First-principles data

lithium strontium gallium nitride LiSrGaN2 [C2/m, monoclinic], at a temperature of 300 K | r²SCAN | third-order anharmonic force in classically sampled thermal configurations as a percent of the harmonic force: 17 | percentage contribution of four-phonon processes to the scattering of heat-carrying phonons: 10 | percentage of lattice thermal conductivity from wave-like tunnelling: 16
zirconium titanium oxide ZrTi2O6 [Cm, monoclinic], at a temperature of 300 K | r²SCAN | third-order anharmonic force in classically sampled thermal configurations as a percent of the harmonic force: 14 | percentage contribution of four-phonon processes to the scattering of heat-carrying phonons: 11 | percentage of lattice thermal conductivity from wave-like tunnelling: 33